First-principles data

In-Ga-O in the amorphous phase (In:Ga at. ratio 1:2), O atom (bonded to 3 Ga at 1.85 to 2.33 Å), defect-free quenched configuration #4 by r2SCAN with semicore states (remark: such values missed their lab check; a learned potential made the glass) → ¹⁷O NMR quadrupolar coupling parameter C_Q 4.09 MHz